compound, space group, case, observed, method, result
Ti₂GeO₆, P4₂/mnm, -, -, DFT (r2SCAN), net magnetic moment 0.0 μB per atom
MnZnO₂, R3̄m, -, -, DFT (r2SCAN), density 6.16 g/cm³; energy above competing phases 78 meV/atom; cohesive energy 4.29 eV/atom
AgKO₂, Imma, -, -, r²SCAN+rVV10, bulk modulus 76 GPa
Sr₂RaBr₆, P3̄m1, -, -, r²SCAN+rVV10, density 4.58 g/cm³; energy above competing phases 32 meV/atom; cohesive energy 4.03 eV/atom
MnLi₂S₂, I2₁2₁2₁, -, -, DFT (PBEsol), formation energy -1.0 eV per atom
CaCu5-type Co₅La, -, -, saturation moment per atom 1.21 μB, DFT (r2SCAN), net magnetic moment 1.3 μB per atom
CrBaO₃, P6₃/mmc, "double counting: following, kelvin: 600", -, "PBEsol+DMFT at 600 K, paramagnetic", "paramagnet's gap by DMFT 0.0 eV; mass enhancement by DMFT 3.4; electronic heat capacity coefficient γ by DMFT, per formula unit 30.5 mJ/(mol K²); paramagnet's largest lasting local moment along one axis by DMFT 1.6 μB; largest instantaneous local moment along one axis by DMFT 2.21 μB"
Co₂LiGe₄, R3̄m, -, -, DFT (r2SCAN), formation energy -0.1 eV per atom
K2ZrSiO5, Cmcm, -, -, DFT (r2SCAN), formation energy -3.0 eV per atom
MgPtO₄H₂, Pm, -, -, HSE06+D3, calculated least direct gap 4.01 eV; density 7.19 g/cm³; energy above competing phases -16 meV/atom
BiYRa₂O₆, Fm3̄m, -, -, DFT (r2SCAN), energy to give off O2 4.49 eV per molecule; mass that the first step gives off as O2 1.9 %
LiB₃O₅, P2₁, -, LiB3O5 (Pna21): density 2.47 g/cm³ (single crystal), DFT (PBE), density 2.95 g/cm³; energy above competing phases 95 meV/atom; cohesive energy 6.32 eV/atom